DFT results

Calculations on Li2TaSbN4 [C2/m] with LDA yield a theoretical smallest valence-to-conduction band gap at the same k-point of 0.894 eV.

Calculations on Mg3ZnO4 [P3m1] with WC yield a theoretical smallest valence-to-conduction band gap at the same k-point of 2.124 eV.